{"formula": "barium indium tin oxide Ba2InSnO6", "sg": "#225", "xc": "r2SCAN", "ε_2 at 0.5 eV excluding the intraband (Drude) term": 7.2, "ε_2 at 0.75 eV excluding the intraband (Drude) term": 3.0, "ε_2 at 1 eV excluding the intraband (Drude) term": 0.93, "ε_2 at 1.25 eV excluding the intraband (Drude) term": 0.75, "ε_2 at 1.5 eV excluding the intraband (Drude) term": 0.59, "ε_2 at 2 eV excluding the intraband (Drude) term": 0.20}